crystal  symmetry  method  ΔHf [eV/atom]
MgCd3SSe3  Pm  GGA-PBEsol  -0.75
orthorhombic F₈LiNaY₂  Cmcm  HSE  -3.90